Calculated properties

We ran Ziman's formula (on r2SCAN's electron-phonon coupling, with PBEsol's spin-orbit correction) on HfMoSi (space group #62) and found that its phonon-limited TCR at room temperature (r2SCAN, including any SOC correction) is 0.380 % per K.

When Hf₃Te₂ (space group #139) is calculated with Ziman's formula (on r2SCAN's electron-phonon coupling, with PBEsol's spin-orbit correction), the phonon-limited TCR at room temperature (r2SCAN, including any SOC correction) is 0.342 % per K.

We ran Ziman's formula (on r2SCAN's electron-phonon coupling, with PBEsol's spin-orbit correction) on Pd₂Te₃ (space group #166) and found that its phonon-limited TCR at room temperature (r2SCAN, including any SOC correction) is 0.345 % per K.

When HfTiN₂ (space group #166) is calculated with Ziman's formula (on r2SCAN's electron-phonon coupling, with PBEsol's spin-orbit correction), the phonon-limited TCR at room temperature (r2SCAN, including any SOC correction) is 0.411 % per K.

We ran Ziman's formula (on r2SCAN's electron-phonon coupling, with PBEsol's spin-orbit correction) on epsilon-tantalum(III) nitride (space group #189) and found that its phonon-limited TCR at room temperature (r2SCAN, including any SOC correction) is 0.438 % per K.

When Zr₂Be₂Hg (space group #65) (spin-orbit: if heavy) is calculated with Ziman's formula (on r2SCAN's electron-phonon coupling, with PBEsol's spin-orbit correction), the phonon-limited TCR at room temperature (r2SCAN, including any SOC correction) is 0.383 % per K.

When TaIr8 (space group I4/mmm) is calculated with Ziman's formula (on r2SCAN's electron-phonon coupling, with PBEsol's spin-orbit correction), the phonon-limited TCR at room temperature (r2SCAN, including any SOC correction) is 0.358 % per K.

We ran Ziman's formula (on r2SCAN's electron-phonon coupling, with PBEsol's spin-orbit correction) on TiTaMo (space group #12) and found that its phonon-limited TCR at room temperature (r2SCAN, including any SOC correction) is 0.371 % per K.